With r2SCAN, we obtain for hexagonal MnGe (space group P6/mmm) a shear modulus G of 85 GPa and a tensile modulus of 208 GPa.
Calculations on Sc2Nb3V2Mn8 (space group I-4) with r2SCAN yield a V/N of 15.2 A^3/atom.
With r2SCAN+U+rVV10, we obtain for monoclinic TiAsO3 (space group C2) a density ρ of 4.24 g cm⁻³, an energy relative to the most stable decomposition products of 73 meV per atom and a DOS at E_F of 0.01 per eV per atom.
With r2SCAN, we obtain for triclinic SrTi2H6 (space group P-1) a maximum on-site magnetic moment of 0.36 μB, a magnetization of 0.00 T, an abs((N_↑ − N_↓)/(N_↑ + N_↓)) at E_F of 0.00 % and a lowest energy among non-FM spin configurations, referenced to FM of -6 meV per magnetic atom.
Calculations on MnPt4Ag (space group P4/mmm) with r2SCAN yield a total magnetic moment per atom of 0.79 μB/atom.
With r2SCAN+U, we obtain for orthorhombic MgNiRuO4 (space group Imma) a shear modulus G of 57 GPa and a tensile modulus of 154 GPa.
Calculations on the (311) surface of BaSr3Ag4Bi4 (space group C2/m) with r2SCAN+rVV10 yield an E_vac − E_F of 3.55 eV.
Calculations on Sn3SbAs (space group P-3m1) with r2SCAN+rVV10 yield a formation energy from the elements of -0.01 eV atom⁻¹.
With r2SCAN, we obtain for trigonal LiFeAu2Al2 (space group P-3m1) a total magnetic moment per atom of 0.00 μB/atom.
Calculations on orthorhombic VO(010) (space group Pbcm) with r2SCAN yield a specific surface energy of 1.72 J/m².
With r2SCAN, we obtain for orthorhombic Zr5Al3C2 (space group Pmma) a total magnetic moment per atom of 0.00 μB/atom.
With r2SCAN+U, we obtain for orthorhombic NbMoO4 (space group Cmmm) a total magnetic moment per atom of 0.00 μB/atom.